First-principles data

r2SCAN+D3(BJ) gives CTe₂ (carbon ditelluride) (Pnma) a hole mass (harmonic mean over directions) of 0.622 m_e. DFT-LDA predicts that W₃TaS₅Te₃ (P3m1) (biaxially strained by -2.25% in the (0001) plane) has a density of states within about 0.4 eV of the Fermi level of 0.234 states/eV per atom. DFT (PBEsol) gives the Mn-Ir-Pt compound MnIrPt₆ (I4/mmm) (+2.4% equibiaxial strain in (001), other strain components zero) a magnetic moment of 0.0 μB/atom. DFT (PBEsol) predicts that Ba2TaO4 (I4/mmm) has a volume of 16 Å³/atom. DFT (r2SCAN) predicts that the scandium titanium nitride Sc₂TiN₃ (P-3m1) has a density of 4.648 g/cm³, a mean distance to the nearest neighbour of 2.186 Å, a lattice constant a of 3.111 Å, a lattice constant c of 7.667 Å and a mean distance from the Ti site to its 6 nearest neighbours of 2.153 Å. r2SCAN+rVV10 gives MoOBr₂ (molybdenum oxydibromide) (C2/m) (6 GPa) a volume of 19 Å³/atom. DFT (r2SCAN) predicts that ordered LaMo₀.₅W₀.₅N₃ (R3) (in the unit cell of Lu₂MoWN₆) has a hole mass (harmonic mean over directions) of 1.339 m_e and a median energy of the optical transitions of 3.931 eV. hybrid DFT (HSE06) gives CaGa2Se2Te2 (Cccm) a theoretical smallest direct gap of 1.899 eV and a hole mass (harmonic mean over directions) of 0.520 m_e. DFT (PBEsol) gives Li4RhAg3 (R-3m) a formation energy of -0.1 eV/atom. hybrid DFT (HSE06) predicts that NiAs-type CrS (P63/mmc) (on the lattice of TiS) has a magnetic moment of 2.0 μB/atom. DFT (r2SCAN) predicts that RbCo2Se2 (I4/mmm) (remark: doubtful: it relaxed to a cell whose proportions differ from the given one's by over 8%) has a magnetic moment of 1.0 μB/atom. SOGGA11 gives Al₃As₂Sb (P31m) a hole mass (harmonic mean over directions) of 0.270 m_e.